First-principles data

HfZrSnS6 [#146] | HSE12 | calculated E_g^dir: 2.242 eV
Sc2Co6B [#225] | PBEsol | a-axis length: 7.395 Å
Y3Cu9ZnGa5 [#155], middle impurity pair | PET-OMat-S (machine-learned potential) | binding energy E_b of the defect pair (negative for attraction): -0.020 eV
CaAg2SnS4 [#121], neutral interstitial Ca (Ca(i)), 32-atom host supercell, chemical potentials taken from the elemental phases | MACE-MPA-0 (machine-learned potential) | defect formation enthalpy ΔH_f: -2.02 eV
Ca2SnS4 [#55], (100) surface plane, 10.6 Å thick layer | PBEsol | calculated electronic band gap: 0.62 eV [experiment: bulk Ca2SnS4 (orthorhombic): band gap 2.32 eV]
L12 TiPt3 [#221], Ge substitutional on Pt (Ge(Pt)), sublattice concentration 1/24 | HSE06 | substitutional energy: 2.45 eV
Cd2OTe [#122], (110) surface plane, 8.2 Å thick layer | HSE06 | VBM depth below vacuum: 5.67 eV
NaH2S2O4 [#5], Br substitutional on S (Br(S)) (3-fold site), sublattice concentration 1/8 | r2SCAN | calculated max. energy gap near E_F: 2.380 eV | calculated E_LUMO − E_HOMO: 1.362 eV
Sc5ZrRu6 [#71] | BEEF-vdW (remark: doubtful: it includes the strain energy of another functional's geometry) | formation energy from the elements: -0.60 eV atom⁻¹
InGaZnO4 [R3m], Hf substituting for In, 1 in 7 | r2SCAN+rVV10 | calculated max. energy gap near E_F: 1.768 eV | calculated E_LUMO − E_HOMO: 0.000 eV [experiment: undoped InGaZnO4 (phase not stated): band gap 3.4 eV]
HgTl2SnI4 [#12] | PET-OMat-S (machine-learned potential) | formation energy from the elements: -0.63 eV atom⁻¹
Ti3Pt3GeSi2 [#44], vanadium substitutional on Ti (site 1 of 2), sublattice concentration 1/12 | r2SCAN | a-axis length: 4.169 Å | b lattice parameter: 12.51 Å | c lattice constant: 5.875 Å | ⟨d⟩ from the doped site to its 4 NNs: 2.536 Å | relative change in volume per atom: -0.222 %
HfNbN2 [#57], neutral vacant Hf site (Va(Hf)), 32-atom host supercell, chemical potentials taken from the elemental phases | r2SCAN+SOC (remark: doubtful: it includes the strain energy of another functional's geometry) | defect formation enthalpy ΔH_f: 3.59 eV
Pt5Al3 [Pbam], Tl substituting for Al (next to 2 Al and 10 Pt), 1 in 12 | MS1 (remark: doubtful: it includes the strain energy of another functional's geometry) | substitutional energy: 3.25 eV
AuTeH [#2], neutral vacant Te site (Va(Te)), 36-atom host supercell, chemical potentials taken from the elemental phases | HSE06+D3(BJ) (remark: doubtful: it includes the strain energy of another functional's geometry) | defect formation enthalpy ΔH_f: 2.17 eV
MgLa2Al [P4/mmm], (110) surface, 5.3 Å film | LDA | work function: 3.44 eV
SrGaAlSe4 [#125], (101) surface plane, 7.2 Å thick layer | PBEsol | surface energy γ: 0.63 J/m^2
chalcostibite CuSbS2, Mn substitutional on Sb (Mn(Sb)), sublattice concentration 1/8 | PBEsol | total spin moment per cell: 4 μB | largest atomic spin magnetic moment: 3.587 μB
Ba2Sr2Zn [#139], (101) surface plane, 12.1 Å thick layer | r2SCAN+SOC | N(E) within ~0.2 eV of E_F: 1.393 states/eV per atom
Fe2Ir3 [#166], (10-11) surface plane, 4.6 Å thick layer | PBEsol | N(E) within ~0.2 eV of E_F: 1.354 states/eV per atom | degree of spin polarisation around E_F: -11.84 % | largest atomic spin magnetic moment: 2.665 μB
NbF4 [I4/mmm] | optPBE-vdW | formation energy from the elements: -3.10 eV atom⁻¹
La2Pd3IrSn4 [#115], neutral vacant La site (Va(La)), periodic cell with 30 atoms | PBEsol | N(E) within ~0.4 eV of E_F: 0.579 states/eV per atom
Pt4Ni3Ga [C2/m], neutral Ga vacancy, 32-atom cell | SOGGA | N(E) within ~0.4 eV of E_F: 1.273 states/eV per atom | degree of spin polarisation around E_F: -31.43 % | total spin moment per cell: 10.83 μB | largest atomic spin magnetic moment: 0.714 μB
MgCdZn2Te4 [#156], (11-20) surface plane, 8.8 Å thick layer | r2SCAN+rVV10 | conduction band minimum below the vacuum level: 3.26 eV
NiO2 [P63mc], sheet, 1 layer | rVV10 | CBM effective mass: 1.05 m0
Zn4Se3Te [Pmm2] | HSE06+D3(BJ) | calculated max. energy gap near E_F: 2.174 eV | calculated E_LUMO − E_HOMO: 2.174 eV
ZrTaC2 [#59], (010) surface plane, 6.8 Å thick layer | optB88-vdW (remark: doubtful) | work function: 3.49 eV
YAl [#221], (110) surface plane, 7.6 Å thick layer | r2SCAN+rVV10 | N(E) within ~0.2 eV of E_F: 0.943 states/eV per atom
CuBiSF2 [#63], (110) surface plane, 11.0 Å thick layer | PBEsol | surface energy γ: 0.29 J/m^2
Ni2BrCl3 [P1] | r2SCAN (remark: doubtful: it includes the strain energy of another functional's geometry) | formation energy referenced to the P21/c phases of NiCl2 and NiBr2: 2.335 meV per atom
Ca8PtIn2 [#12] | OFR2 | N(E) within ~0.4 eV of E_F: 0.728 states/eV per atom
Fe4Pd3Ni [C2/m], (010) surface, 4.1 Å film | HSE06 | magnetic moment: 1.87 μB per atom